DFT results

Within r²SCANh, Ca8Ni15SiO24(O2)8 (Pm) (remark: the magnetic order is undecided) is found to have a net magnetization of 0.0 μB/atom.